DFT results

| compound | space group | functional | remark | mixing enthalpy with respect to R-3m KYS2 and R-3m KYO2 [meV/atom] |
|---|---|---|---|---|
| YKSO | P2/m, monoclinic | DFT (PBE) | doubtful: it includes the strain energy of another functional's geometry | 135.7 |